Computed values

We ran RPBE//rev-vdW-DF2 on CH2CHNH2 adsorbed on the Al-terminated NiAl(100) surface (remark: the same calculation in rev-vdW-DF2 missed its lab check) and found that its adsorption energy (negative if bound) is -1.74 eV and its formation energy (against CH4(g), NH3(g) and H2(g)) is 1.28 eV.
When an O atom (bonded to 3 Hf at 1.99 to 2.12 Å; 3.9 Å from the defect's centre; 3.3 Å into the amorphous HfO2 from the interface) at an O vacancy (charge +2; 2.1 Å into the amorphous HfO2 from the interface) in a stack of amorphous HfO2/monolayer WS2 stack is calculated with r2SCAN ΔSCF on HSE06+D3(BJ) geometries (remark: atoms' shifts narrowly missed their lab check; one small model of the interface; includes a wider rearrangement of the stack), the core-level O 1s binding-energy shift (relative to the mean line inside the amorphous HfO2 without the defect) is 0.83 eV.
We ran rev-vdW-DF2 on the band of the wag of NH2 bonded to Si (mixed with the motion of the slab's own bonds; 6 modes per cell) on β-Si3N4(10-10) with surface densities of 4.5 nm⁻² for NH2 and 4.5 nm⁻² for NH (cell covering 1.3 square nanometres) (remark: such values missed their lab check in r2SCAN+rVV10; less sure, as it couples to atoms that were held) and found that its harmonic wavenumber (intensity-weighted mean) is 696 cm-1.
When SiH2Cl2* → SiH2Cl* + Cl* on Br-precovered, Si-terminated TaSi2(10-12) (7.9 Br/nm²) (1.53 nm² of surface per periodic cell) is calculated with rev-vdW-DF2 (remark: this method missed its lab check on clean surfaces' barriers; the surface itself rearranges; an adsorbed state may be short-lived; it may split as it lands; the layer has a lower arrangement that the search missed; the layer rearranges into a higher form than its reference, and a lower one may exist; may include a further rebuilding of the surface; only an estimate, as no saddle converged), the activation barrier from the adsorbed reactant is 2.30 eV.
When the first transition state in the aqueous cleavage of the Si-N bond of Si(NH2)2(OH)-NHSiH3 (a cluster model of silicon nitride) by acid hydrolysis with H3O⁺ (2 further explicit waters, etchant at 1 mol/L, associative path; at this point: Si-O forms) is calculated with ωB97M-V/SMD//B3LYP-D4, the Si-N Wiberg bond order (bond to the leaving group) is 0.80, the intrinsic atomic orbital charge on the central Si is 1.81 e, the intrinsic atomic orbital charge on the leaving N is -1.20 e and the Si-O Wiberg bond order (forming bond) is 0.16.
When a Zn atom (bonded to 5 O; to 4 O without the defect; 2.44 Å from the defect) at interstitial H (charge +1; as a hydroxyl; nearest metals Ga at 2.4 Å, Zn at 2.4 Å, Ga at 3.0 Å, Zn at 3.1 Å and Zn at 3.5 Å) in amorphous gallium-zinc oxide (1:1 Ga:Zn) is calculated with LAK on r2SCAN geometries (remark: such values missed their lab check; a learned potential made the glass), the quadrupole coupling C_Q of ⁶⁷Zn is -11.2 MHz.
We ran PBEsol on r2SCAN+rVV10 geometries on a slab model of the orthorhombic Pca21 HfO2 (111) surface (free-standing, 6 cation layers) (P ∥ c, 1×2 supercell of area 90 Å², 2 OH⁻/H⁺ adsorbate pairs on the +/− polar faces, 2 Y on Hf sites plus 1 V_O, dopants in the first cation layer at the − face) (remark: the same calculation in r2SCAN+rVV10 missed its lab check) and found that its segregation energy from the film's middle (negative if favorable) is -1.183 eV per Y.
We ran RPBE on LiF [Fm-3m] (under (111)[11-2] shear, all other stress components relaxed) and found that its true shear stress (at 1.4% shear strain) is 0.41 GPa, its true shear stress (at 3.5% shear strain) is 1.05 GPa, its true shear stress (at 7% shear strain) is 2.12 GPa, its true shear stress (at 10.5% shear strain) is 3.14 GPa, its true shear stress (at 14% shear strain) is 4.07 GPa and its true shear stress (at 17.5% shear strain) is 4.86 GPa.
When the reaction Cu(dmap)2* + H* → Cu(dmap)* + Hdmap* on Al/Cu-terminated η2-CuAl(001) (axes b < c < a) (Hdmap: 1-dimethylamino-2-propanol, dmap: 1-dimethylamino-2-propoxide) is calculated with harmonic transition-state theory on optB88-vdW//rev-vdW-DF2 (remark: the same calculation in rev-vdW-DF2 missed its lab check on barriers), the log10 of the forward rate constant in s⁻¹ (200 °C, per site at unit coverages) is -6.5, the log10 of the forward rate constant in s⁻¹ (300 °C, per site at unit coverages) is -2.7, the log10 of the forward rate constant in s⁻¹ (400 °C, per site at unit coverages) is -0.1 and the log10 of the backward rate constant in s⁻¹ (300 °C, per site at unit coverages) is 2.8.
When a Si atom (in Cl2HSi; bonded to H and 2 Cl, and to Al of the surface) of reacted SiHCl3 (split into Cl2HSi (on Al) and Cl (on Al)) on clean Al(111) (surface concentration Γ = 0.91 nm⁻²) is calculated with RPBE ΔSCF on r2SCAN+rVV10 geometries (remark: its lab check passed, but had no case like this; other products may be lower), the core-level Si 2p3/2 binding energy (from the Fermi level, calibrated to one measured line) is 101.01 eV.
We ran transition-state theory with Eckart tunneling on r2SCAN-D4//ωB97X-D3(BJ) on gas-phase ligand exchange between SiCl(CH3)3 and GeH4 to form SiHCl(CH3)2 and GeH3CH3 (remark: not checked against measurements) and found that its log10 of the rate constant in cm³ molecule⁻¹ s⁻¹ (100 °C, high-pressure limit) is -57.2, its log10 of the rate constant in cm³ molecule⁻¹ s⁻¹ (200 °C, high-pressure limit) is -48.0, its log10 of the rate constant in cm³ molecule⁻¹ s⁻¹ (300 °C, high-pressure limit) is -42.0 and its log10 of the rate constant in cm³ molecule⁻¹ s⁻¹ (400 °C, high-pressure limit) is -37.8.
When Al(CH3)3/Al3Ti(110) (Al termination, N(CH3)2 precoverage 3.6 nm⁻²) (1.4 nm² of surface per periodic cell) is calculated with rev-vdW-DF2 (remark: this method missed its lab check on clean surfaces; an adsorbed state may be short-lived; it may split as it lands; it binds differently on the clean surface), the change in adsorption energy from the clean surface (positive if weaker) is 0.43 eV.